Calculated properties

| Compound | Space group | System | Functional | Remark | Result | experiment |
|---|---|---|---|---|---|---|
| La4Ti2Zn2Bi3AsO4 | Fmm2 | - | PBEsol+DMFT | - | maximum long-time d-shell magnetic moment in the paramagnetic phase 0.578 μB; largest instantaneous d-electron local moment 1.765 μB; mass enhancement m*/m 1.369 | - |
| CuAl2-type iron digermanide | - | zinc substitutional on germanium (Zn_Ge), 1 out of 16 | r2SCAN | - | unit-cell edge length a 5.937 Å; c-axis length 4.882 Å; average distance from the impurity site to the 15 nearest atoms 2.884 Å; volumetric strain based on volume per atom -0.092 % | - |
| HgZn2Te3 | Cm | bismuth substitutional on tellurium (Bi_Te) (site 1 of 6), 1 out of 18 | r2SCAN | - | ΔE_sub 1.59 eV | - |
| RbAuI4O12 | P1 | neutral missing oxygen atom (v_O) (site 6 of 6), 36-atom cell, chemical potentials of the pure elements | HSE06 | - | defect formation energy 1.09 eV | - |
| ScPtPdZn (100) surface | I-4m2 | t_film = 4.1 Å | PBEsol | - | electronic DOS in a window of about ±0.2 eV centered on the Fermi energy 0.465 states/eV per atom | - |
| NiAs-type MgTe | P63/mmc | - | HSE06 | - | theoretical widest gap in the density of states around EF 1.462 eV; theoretical HOMO-LUMO gap 1.462 eV | MgTe (zincblende, F-43m): band gap 3.4 eV (direct, low temperature) |
| BaCaZn | - | (100) slab, film thickness ~14 Å, plane indexed on the ordered lattice, Cd replacing the outermost Ca atoms | PBEsol | - | E_vac − EF 2.79 eV | - |
| CaZn | Pm-3m | (110) surface, 15.3 Å film | PBEsol | - | surface energy 0.74 J/m² | - |
| Y8As3Te4Se | R-3m | neutral missing arsenic atom (v_As), 32-site supercell | r2SCAN | - | electronic DOS in a window of about ±0.4 eV centered on the Fermi energy 0.424 states/eV per atom | - |
| Cd5S3Se2 | C2 | neutral Se-on-S antisite (site 1 of 2), 30-atom cell, from the pure elements | HSE06 | doubtful: it includes the strain energy of another functional's geometry | defect formation energy 0.07 eV | - |
| TaW5Mo4 | P4/mmm | - | rev-vdW-DF2 | doubtful: it includes the strain energy of another functional's geometry | E_form -0.04 eV atom⁻¹ | - |
| ordered PbS0.2Te0.8 | C2/m | - | HSE06 | - | unit-cell edge length a 15.02 Å; unit-cell edge length b 4.530 Å; c-axis length 11.09 Å; D_calc 7.982 g/cc; mean nearest-neighbour distance 3.134 Å; interaxial angle β in the conventional cell 119.5 deg | - |
| Sr4AsPClBr | P2/m | - | PBEsol | - | modulus of rigidity (Hill average) 19.71 GPa; aggregate Young's modulus Y (VRH) 49.08 GPa; max. Γ phonon freq. (computed cell) 240.9 cm⁻¹; ΔH_mix relative to Sr4P2ClBr (P2/m) and Sr4As2ClBr (P2/m) -0.579 meV atom⁻¹; Poisson's ratio νH in the Hill approximation 0.245; isotropic aggregate VP 3.874 km/s | - |
| PtAgO2 | P2/m | - | AM05 | - | theoretical widest gap in the density of states around EF 0.302 eV; theoretical HOMO-LUMO gap 0.302 eV | - |
| Pb4SnS3Se2 | Imm2 | - | EV93 | doubtful | conduction-band effective mass 0.18 m₀ | - |
| Nb3W2Mo (110) surface | P4mm | t_film = 4.5 Å | HSE06 | - | electronic DOS in a window of about ±0.2 eV centered on the Fermi energy 0.997 states/eV per atom | - |